Calculated properties

Crystal & Space group & Case & Method & Remark & Result \\
\hline
4H-SiC & P63mc & C on Si's site next to P on Si's site, on the quasi-cubic site of Si and the quasi-cubic site of Si, net spin 0 μB at charge +1 and 1 μB at charge 0 & HSE06 & one charge is never the lowest (negative U) & transition level above valence band (+1/0) 3.00 eV; transition level below conduction band (+1/0) 0.14 eV \\
magnesium oxide & - & substitutional Ag impurity at the Mg site, μ$_{tot}$(q = +2) = 1 μB, μ$_{tot}$(q = +1) = 2 μB & HISS & this method missed its lab check & transition level above valence band (+2/+1) 0.65 eV; transition level below conduction band (+2/+1) 7.16 eV \\
rhombohedral PZT 50/50 & R3m & substitutional S impurity at the O site, at the 9b lattice site, whose 1 titanium and 1 zirconium neighbours lie at a mean distance of 2.05 Å & G0W0 from r²SCAN + r²SCAN relaxation energies & an unsure finite-size correction; the host's gap is unsure; not converged with the cell's size; not checked against measurements & transition level above valence band (+6/0) 1.24 eV \\
cubic diamond (carbon) & - & substitutional Pd, μ$_{tot}$(q = +1) = 1 μB, μ$_{tot}$(q = 0) = 2 μB & DD-r²SCAN & the spin is unsure & transition level above valence band (+1/0) 2.36 eV; transition level below conduction band (+1/0) 3.23 eV \\
gallium arsenide & - & vacancy-H pair (V$_{Ga}$–H$_{i}$), lowest formation energy configuration for each q & DD-r²SCAN & - & transition level above valence band (-1/-2) 0.48 eV; pressure coefficient of the transition level's height above the valence band (-1/-2) -8 meV/GPa; pressure coefficient of the transition level's depth below the conduction band (-1/-2) 121 meV/GPa \\
2H-molybdenum diselenide & - & Fe interstitial & r²SCAN+rVV10 with HSE06 band edges & a lower state may be missing; less sure for a partly filled d or f shell; a charge may not be stable & transition level above valence band (+2/+1) 0.21 eV; transition level below conduction band (+2/+1) 1.18 eV \\
Y_Mo with an adjacent Te vacancy in freestanding single-layer 2H-MoTe$_2$ & - & - & rev-vdW-DF2 & its spin or shape changed in this method; such values missed their lab check & transition level above valence band (-1/-2) 1.17 eV; transition level below conduction band (-1/-2) -0.06 eV; transition level relative to the vacuum level (-1/-2) -3.91 eV \\
gallium nitride & - & Li-Zn pair (Li$_{Ga}$–Zn$_{Ga}$), lowest formation energy configuration for each q & r2SCAN & the pair may not be bound; its two charges lie on unlike sites or axes; not checked against measurements & transition level above valence band (-1/-2) 0.66 eV; pressure coefficient of the transition level's height above the valence band (-1/-2) 1 meV/GPa; pressure coefficient of the transition level's depth below the conduction band (-1/-2) 35 meV/GPa \\
cubic InAl$_3$P$_4$ & P$\bar{4}$3m & B interstitial, ordered phase of the alloy & DD-RSH-CAM & a lower state may be missing; a charge may not be stable; this method missed its lab check & transition level above valence band (+1/0) 1.82 eV; transition level below conduction band (+1/0) 0.73 eV; transition level above valence band (0/-1) 2.00 eV; transition level below conduction band (0/-1) 0.55 eV \\
luzonite-type Ga$_3$AlAs$_4$ & - & substitutional Ge impurity at the Ga site, ordered phase of the alloy & DD-RSH-CAM & a less sure level; a charge may not be stable; this method missed its lab check & transition level above valence band (+1/0) 1.71 eV; transition level below conduction band (+1/0) 0.18 eV; transition level above valence band (0/-1) 1.84 eV; transition level below conduction band (0/-1) 0.05 eV \\
rutile titanium dioxide & - & substitutional Tc impurity at the Ti site, μ$_{tot}$(q = +1) = 2 μB, μ$_{tot}$(q = 0) = 3 μB & HSE06 & depends on the cell's size & transition level above valence band (+1/0) 1.45 eV; transition level below conduction band (+1/0) 1.97 eV \\
aluminum nitride & - & Sc-H pair (Sc$_{Al}$–H$_{i}$), spin-polarized, total moment 0 μB at charge state +1 and 1 μB at charge state 0, not the lowest-energy structure but a metastable one at charge state +1 & HISS & one charge is never the lowest (negative U); this method missed its lab check & transition level above valence band (+1/0) 4.42 eV; transition level below conduction band (+1/0) 2.20 eV \\